We ran HSE06-D3(BJ) on r2SCAN+rVV10 geometries on one HF molecule on free-standing graphene with a hexagonal pore made by removing one C6 ring (dissociative chemisorption state) (remark: one such state, which may not be the lowest) and found that its max. antiparallel local moment (PAW sphere, absolute value) is 0.57 μ_B and its largest on-site moment in the PAW sphere, magnitude is 0.58 μ_B.
When one Ne atom on free-standing monolayer 1H-MoSe2 with one Se vacancy in the upper face (at the transition state for passing through) is calculated with rev-vdW-DF2 on r2SCAN+rVV10 geometries (remark: bonds of the sheet break open; new bonds form within the sheet), the max. antiparallel local moment (PAW sphere, absolute value) is 0.09 μ_B and the largest on-site moment in the PAW sphere, magnitude is 0.09 μ_B.